Simulation summary

wurtzite AlN with In on 16.7% of the cation sites, (0001) film at -1% biaxial strain, one quasi-random Al40In8N48 cell / DFT (r2SCAN) (remark: the same calculation in r2SCAN+rVV10 missed its lab check) / optical permittivity perpendicular to c: 4.54 / optical permittivity along c: 4.77
CHC adlayer on the Rh(111) surface, cell cross-section 1.01 nm^2 / rev-vdW-DF2 (remark: the surface itself rearranges) / work function (4.0 per nm²): 4.66 eV / mean Bader charge per adsorbate (4.0 per nm²): -0.50 e / work function (5.0 per nm²): 4.50 eV / mean Bader charge per adsorbate (5.0 per nm²): -0.48 e / work function (6.0 per nm²): 4.31 eV / mean Bader charge per adsorbate (6.0 per nm²): -0.44 e
β-SiC, Ca incorporated on the Si sublattice (Ca$_\text{Si}$), charge state -1, 1 unpaired electron, free-carrier scattering neglected, defect concentration 1 × 10²⁰ cm⁻³ / HSE06 (partly with r²SCAN force constants) + T-matrix and Boltzmann transport (remark: the same calculation in r2SCAN missed its lab check on dopants that give free carriers; leaves out scattering by the defect's spin or reorientation; from a small supercell, whose images affect the defect strongly) / mean phonon-defect scattering rate from the mass change alone (2 THz): 0.012 ns⁻¹ / mean phonon-defect scattering rate from the mass change alone (3 THz): 0.071 ns⁻¹ / mean phonon-defect scattering rate from the mass change alone (4 THz): 0.27 ns⁻¹ / mean phonon-defect scattering rate from the mass change alone (6 THz): 2.3 ns⁻¹ / mean phonon-defect scattering rate from the mass change alone (8 THz): 17 ns⁻¹ / mean phonon-defect scattering rate from the mass change alone (12 THz): 20 ns⁻¹
substitutional N on the O site in amorphous In-Zn-O (In:Zn = 1:2), O site originally coordinated by two Zn at 1.95 and 1.98 Å and two In at 2.17 and 2.28 Å / DD-PBE0 (remark: a learned potential made the glass; not checked against measurements, and a related check on crystals missed; a single hole may be bound too weakly; one site in one model) / effective correlation energy U: 0.47 eV